DFT results

We ran r2SCAN0 on CuBaB2O5 (space group C2) and found that its magnetic moment is 0.11 Bohr magnetons per atom. We ran BLYP on AlSc2 (space group P63/mmc) and found that its magnetic moment is 0.00 Bohr magnetons per atom.